Within DFT (r2SCAN), tetragonal Pd3Au12In [P4/mmm, no. 123] is found to have an average DOS within approximately ±0.4 eV of the Fermi level of 0.286 states/eV per atom.

Within DFT (r2SCAN), Mn4Al3Ga9 [P2/m] is found to have a calculated Eg of 0.00 eV.

A neutral In vacancy (site 2 of 2) in MgIn2GeO6 [R3] (40-atom cell, from the pure elements) was studied in r2SCAN+D3(BJ)-ATM, where its E_form equals 9.48 eV.

Within BEEF-vdW, a neutral native At interstitial (At_i) in trigonal SrRhO6At [P312, no. 149] (27 atoms per supercell, pure elements as reference) is found to have an E_form of 3.88 eV.

Within DFT-PBEsol, Ni on the Cu site (Ni_Cu) in infinite-layer CaCuO2 (sublattice concentration 1/8) (remark: doubtful) is found to have an energy of substitution of -0.03 eV.

rhombohedral AuCu5Sn6 [R-3, no. 148] was studied in N12, where its average DOS within approximately ±0.4 eV of the Fermi level equals 0.339 states/eV per atom.

Within DFT (r2SCAN), a neutral F-site vacancy (V_F) in a sheet of Ti2CF2 (45 atoms per supercell, pure elements as reference) is found to have an E_form of 5.79 eV.

Hf on the Y site (Hf_Y) (site 3 of 3) in tetragonal Mg4Y5Ag [P4/mmm, no. 123] (sublattice concentration 1/20) was studied in DFT-PBEsol, where its energy of substitution equals 1.09 eV.

A neutral In-site vacancy (V_In) in tetragonal MgTiPdIn [P4mm, no. 99] (32 atoms per supercell, pure elements as reference) was studied in DFT (r2SCAN), where its E_form equals 1.62 eV.

Within DFT (r2SCAN), a (10-10)-oriented surface of trigonal Cs2ScCoBr6 [P-3m1, no. 164] (film 13.1 angstroms in thickness) is found to have a surface energy σ of 0.12 J/m^2.

monoclinic VMoCu10 [C2/m, no. 12] was studied in DFT-PBEsol (remark: doubtful), where its 589 nm reflectivity equals 57.19 %, its refractive index at a wavelength of 589 nm equals 4.201, its optical extinction coefficient at a wavelength of 589 nm equals 3.493, its refractive index at a wavelength of 193 nm equals 1.290 and its optical extinction coefficient at a wavelength of 193 nm equals 2.113.

Within hybrid DFT (HSE06), a (010)-oriented surface of monoclinic LiVTiSe4 [Cm, no. 8] (film 6.9 angstroms in thickness) (remark: doubtful: it includes the strain energy of another functional's geometry) is found to have a surface energy σ of 0.48 J/m^2.